We ran r2SCAN+SOC on La2ScInN (P4/mmm) and found that its density of states within about 0.4 eV of the Fermi level is 0.734 states/eV per atom. When TaVCu6Zn4 (I4/mmm) (under 15 GPa) is calculated with AM05, the density of states within about 0.4 eV of the Fermi level is 0.459 states/eV per atom. We ran HISS on TaNb5Ru2 (I4/mmm) and found that its density of states within about 0.4 eV of the Fermi level is 0.402 states/eV per atom and its energy of mixing from Ta3Ru and Nb3Ru in the P4/mmm structure is 10.01 meV/atom. We ran AM05 on HfInN2 (P4/mmm) and found that its density of states within about 0.4 eV of the Fermi level is 0.274 states/eV per atom and its highest zone-centre vibration of the computed cell is 500.2 cm⁻¹. When NbCoNiSi2 (F222) is calculated with HISS, the density of states within about 0.4 eV of the Fermi level is 0.160 states/eV per atom, the spin polarisation near the Fermi level is -16.56 % and the largest spin moment on one atom is 1.547 μB. When Mn2RuAl3 (P4/mmm) is calculated with optB88-vdW, the density of states within about 0.4 eV of the Fermi level is 0.816 states/eV per atom, the spin polarisation near the Fermi level is -56.68 % and the largest spin moment on one atom is 2.192 μB. When Sn2PbGeSe8 (P2/m) ([100], [010] shear strain component = +3%) is calculated with rVV10, the density of states within about 0.4 eV of the Fermi level is 0.554 states/eV per atom, the energy relative to the unstrained cell is 1.526 meV/atom and the shear stress is 0.603 GPa. When In2Ga5N4As3 (Cm) is calculated with DFT (PBEsol), the density of states within about 0.4 eV of the Fermi level is 0.087 states/eV per atom. We ran DFT (PBEsol) on Bi2Sn3P6 (R3m) and found that its density of states within about 0.4 eV of the Fermi level is 0.280 states/eV per atom. When Sn5Ge4Pb3 (Cm) is calculated with DFT (PBEsol), the density of states within about 0.4 eV of the Fermi level is 0.230 states/eV per atom, the shear modulus (Hill average) is 19.09 GPa, the Young's modulus (Hill average) is 49.80 GPa, the Poisson's ratio (Hill average) is 0.304, the longitudinal speed of sound in a polycrystal is 3.227 km/s and the transverse speed of sound in a polycrystal is 1.712 km/s. When Zr6CN5 (P-3m1) is calculated with r2SCAN+SOC, the density of states within about 0.4 eV of the Fermi level is 0.297 states/eV per atom. We ran DFT (PBEsol) on Hf2ZrTi3N6 (C2/m) (-0.8% uniaxial strain parallel to [100]) and found that its density of states within about 0.4 eV of the Fermi level is 0.379 states/eV per atom, its energy relative to the unstrained cell is 0.813 meV/atom and its uniaxial stress, positive in tension is -3.156 GPa. When Zr2VTa (R-3m) is calculated with r2SCAN meta-GGA (remark: not the ground state), the density of states within about 0.4 eV of the Fermi level is 1.384 states/eV per atom, the spin polarisation near the Fermi level is -0.56 % and the largest spin moment on one atom is 2.425 μB. When HfZr3Ga4Sb4 (I4mm) is calculated with rSCAN, the density of states within about 0.4 eV of the Fermi level is 0.606 states/eV per atom. When TaAu4 (I4/mmm) is calculated with HISS, the density of states within about 0.4 eV of the Fermi level is 0.340 states/eV per atom. We ran r2SCAN meta-GGA on Zr4Ta4AgAu3 (I4mm) and found that its density of states within about 0.4 eV of the Fermi level is 0.786 states/eV per atom. We ran rev-vdW-DF2 on Sc2Pd2Zn (C2/m) and found that its density of states within about 0.4 eV of the Fermi level is 0.725 states/eV per atom. When Pd3Ge (I4/mcm) is calculated with r2SCAN meta-GGA, the density of states within about 0.4 eV of the Fermi level is 0.305 states/eV per atom. We ran TM on A15 V3Ge (Pm-3n) and found that its density of states within about 0.4 eV of the Fermi level is 1.250 states/eV per atom. We ran DFT (PBEsol) on In4SnGe3Bi4 (Cm) and found that its density of states within about 0.4 eV of the Fermi level is 0.519 states/eV per atom. We ran BEEF-vdW on NaAgCdPbO4 (I-4) and found that its density of states within about 0.4 eV of the Fermi level is 0.544 states/eV per atom and its energy of mixing from Ag2CdPbO4 and Na2CdPbO4 in the I-42m structure is -1.133 meV/atom. When Ba2MgZnGe2 (P-4m2) is calculated with r2SCAN meta-GGA, the density of states within about 0.4 eV of the Fermi level is 0.129 states/eV per atom, the highest zone-centre vibration of the computed cell is 266.9 cm⁻¹ and the energy of mixing from BaMgGe and BaZnGe in the P4/nmm structure is 7.619 meV/atom. We ran DFT (PBEsol) on BaMn2P2O (P4/mmm) and found that its density of states within about 0.4 eV of the Fermi level is 0.675 states/eV per atom, its shear modulus (Hill average) is 48.08 GPa, its Young's modulus (Hill average) is 117.8 GPa, its highest zone-centre vibration of the computed cell is 410.7 cm⁻¹, its largest spin moment on one atom is 2.527 μB and its Poisson's ratio (Hill average) is 0.226. When La3YLu2Sb3Bi3 (Cm) is calculated with HSE06 hybrid DFT, the density of states within about 0.4 eV of the Fermi level is 0.105 states/eV per atom and the energy of mixing from LaYSbBi and LaLuSbBi in the R3m structure is 0.736 meV/atom.